DFT results

Ca3La2Si4(010) surface [P21/c, monoclinic], top layer CaLa, then Si, from the bulk band edges by HSE06 hybrid DFT => ionization potential 2.55 eV
Zn2Fe2OTe3(001) surface [P-4m2, tetragonal], top layer a half-occupied layer of Te, then Zn, from the bulk band edges by r2SCAN meta-GGA => ionization potential 4.64 eV
huntite (CaMg3(CO3)4), (11-23) surface, top layer a half-occupied layer of O, then a half-occupied layer of C, Ca, a half-occupied layer of O, O, O, a half-occupied layer of Mg, C, 2 O, 2 O (out of 3 O) and Mg, from the bulk band edges by HSE06 hybrid DFT => ionization potential 7.93 eV
CaTaO2N(010) surface [Pmc21, orthorhombic], top layer 2 O, then O, from the bulk band edges by HSE06 hybrid DFT => ionization potential 5.62 eV
CuV3O8 [P-1], (001) surface, ending in Cu over O, from the bulk band edges by r2SCAN meta-GGA => ionization potential 5.94 eV
chalcostibite CuSbS2 [Pnma], (001) surface, ending in Sb over S, from the bulk band edges by HSE06 hybrid DFT => ionization potential 4.92 eV [expt.: CuSbS2 (Pnma): ionisation energy 4.98 eV (XPS)]
SrCaZnSbAs(100) surface [Cmc21, orthorhombic], top layer SrCaZnSbAs, then SrCaZnSbAs, from the bulk band edges by HSE06 hybrid DFT => ionization potential 3.74 eV
KAl2Br7(001) surface [P21/c, monoclinic], top layer Br (out of KBr3), then AlBr, Br, KBr2 (out of KBr3) and Br, from the bulk band edges by r2SCAN+rVV10 => ionization potential 7.62 eV